Task: estimate the optB86b-vdW on r2SCAN geometries result for Nb migration by the vacancy mechanism in Ru2Al3 (I4/mmm) (starting from Nb on Ru's site and a vacancy of Ru, whose lowest pair has Nb moved to Al's site) (remark: not checked against measurements; an upper bound; activation energies built on it missed their lab check).
Answer: barrier to migration parallel to the (001) plane 3.01 eV, upper bound on the barrier to 3D long-range migration, Em 8.02 eV and peak energy of the highest impurity–vacancy exchange step, measured from the most strongly bound impurity–vacancy pair 1.95 eV

Q: What does RPBE on r2SCAN geometries give for migration of the Ge interstitial in cubic RuSi (Pm-3m) (remark: not checked against measurements)?
A: The barrier to migration parallel to the (100) plane is 0.83 eV, the migration barrier in all three dimensions is 0.83 eV, the solution energy at the highest saddle point, relative to bulk Ge is 7.73 eV, the ΔE (true interstitial − most stable form, on a host atom's site) is 0.62 eV and the migration barrier for purely interstitial diffusion, without occupying a host lattice site is 0.38 eV.

Q: What does PBEsol on r2SCAN geometries give for Os diffusing by the vacancy mechanism in cubic PtAl2 (Fm-3m) (substituting for Al, as a complex with a vacant Al site) (remark: not checked against measurements; activation energies built on it missed their lab check)?
A: The migration barrier in all three dimensions is 2.34 eV and the peak energy of the highest impurity–vacancy exchange step, measured from the most strongly bound impurity–vacancy pair is 2.54 eV.

Task: estimate the PBEsol on r2SCAN geometries result for Ag migration by the vacancy mechanism in ZrB2 (P6/mmm) (on Zr's site, paired with a vacancy of Zr) (remark: not checked against measurements; activation energies built on it missed their lab check).
Answer: barrier to migration parallel to the (001) plane 4.82 eV, upper bound on the barrier to 3D long-range migration, Em 8.49 eV and peak energy of the highest impurity–vacancy exchange step, measured from the most strongly bound impurity–vacancy pair 0.77 eV

Q: What does GGA-PBEsol give for diffusion of the pair of substitutional Ti and a vacancy on Si sites along the (211) twin boundary in C11b WSi2 (remark: not checked against measurements)?
A: The activation energy for migration along [1-20] is 3.00 eV, the activation energy for migration along [21-5] is 3.32 eV and the excess migration barrier over bulk for the easiest direction is 1.76 eV.

Task: estimate the RPBE result for diffusion of the interstitial B in bulk C11b MoSi2 (remark: not checked against measurements).
Answer: migration energy 1.80 eV

Task: estimate the r²SCAN result for Cr diffusing by the vacancy mechanism in hexagonal TaN (P-62m) (substituting for Ta, as a complex with a vacant Ta site) (remark: not checked against measurements; activation energies built on it missed their lab check).
Answer: barrier to migration parallel to the (001) plane 3.90 eV, upper bound on the barrier to 3D long-range migration, Em 4.80 eV and peak energy of the highest impurity–vacancy exchange step, measured from the most strongly bound impurity–vacancy pair 1.78 eV

Task: estimate the RPBE result for diffusion of the pair of substitutional Mn and a vacancy on Si sites along the Σ11 (113)[1-10] symmetric tilt grain boundary in fluorite NiSi2 (remark: not checked against measurements).
Answer: activation energy for migration along [1-10] 1.67 eV, activation energy for migration along [33-2] 2.00 eV, excess migration barrier over bulk for the easiest direction 0.44 eV and migration barrier in the easiest direction minus the bulk's, plus the segregation energy -0.42 eV

Q: What does GGA-PBEsol give for Y-vacancy-assisted migration of Y-site Be in C-type Y2O3 (path: the lowest for long-range travel, charge -4) (remark: the pair may not be bound; not checked against measurements)?
A: The migration barrier is 2.34 eV.

Q: What does RPBE on r2SCAN geometries give for Rh diffusing by the vacancy mechanism in cubic ZrN (Fm-3m) (substituting for Zr, as a complex with a vacant Zr site) (remark: not checked against measurements; activation energies built on it missed their lab check)?
A: The migration barrier in all three dimensions is 2.36 eV and the peak energy of the highest impurity–vacancy exchange step, measured from the most strongly bound impurity–vacancy pair is 2.36 eV.

Q: What does RPBE on r2SCAN geometries give for Hf diffusing by the vacancy mechanism in cubic NiAl (Pm-3m) (starting from an Hf_Ni–V_Ni pair, whose minimum-energy arrangement puts Hf on the Al sublattice) (remark: not checked against measurements; an upper bound; activation energies built on it missed their lab check)?
A: The migration barrier in all three dimensions is 2.40 eV and the peak energy of the highest impurity–vacancy exchange step, measured from the most strongly bound impurity–vacancy pair is 1.04 eV.

Task: estimate the RPBE on r2SCAN geometries result for Zn diffusing by the vacancy mechanism in hexagonal WC (P-6m2) (substituting for C, as a complex with a vacant C site) (remark: not checked against measurements; activation energies built on it missed their lab check).
Answer: barrier to migration parallel to the (001) plane 2.78 eV, upper bound on the barrier to 3D long-range migration, Em 5.42 eV and peak energy of the highest impurity–vacancy exchange step, measured from the most strongly bound impurity–vacancy pair 1.10 eV

Task: estimate the HSE result for migration of the S interstitial in wurtzite BeO (path: the lowest for long-range travel along one line, charge +2) (remark: not checked against measurements).
Answer: migration barrier 0.69 eV

Task: estimate the GGA-PBEsol result for Ga-vacancy-assisted migration of Ga-site Hf in zinc-blende GaAs (path: the lowest for long-range travel, charge -2).
Answer: migration barrier 1.64 eV

Q: What does PBEsol on r2SCAN geometries give for Sn diffusing by the vacancy mechanism in hexagonal TaSi2 (P6222) (substituting for Si, as a complex with a vacant Si site) (remark: not checked against measurements; activation energies built on it missed their lab check)?
A: The Em along [1-10] is 1.02 eV, the upper bound on the barrier to 3D long-range migration, Em is 1.15 eV and the peak energy of the highest impurity–vacancy exchange step, measured from the most strongly bound impurity–vacancy pair is 0.68 eV.

Task: estimate the GGA-PBEsol result for diffusion of the pair of substitutional Cu and a vacancy on Al sites in bulk CsCl-type RhAl (remark: not checked against measurements).
Answer: migration energy 2.51 eV